DFT results

According to r2SCAN+D3(BJ)-ATM, Ti₃As (I4̄) has a DOS near EF (about ±0.4 eV) of 0.787 states/eV per atom. At the DFT-PBEsol level, an Ir_Fe center in L10 NiFe (sublattice concentration 1/16) shows a cell parameter a of 2.473 Å, a length of lattice vector c of 3.557 Å, a doped-site bond distance d_avg, averaged over the 12 nearest neighbours of 2.512 Å and a relative change in volume per atom of 1.103 %.